crystal  system  functional  remark  change in the ferromagnetic slab's spin moment on coating [μB per molecule]
bare Ni(111)  ordered monolayer of the alkyne C20H38 (R-C≡CH → RCC* + ½ H2, R = octadecyl), 5.5 molecules per nm², 2 per cell  rev-vdW-DF2  not checked against measurements; uncertain by about 0.2 μB  -1.2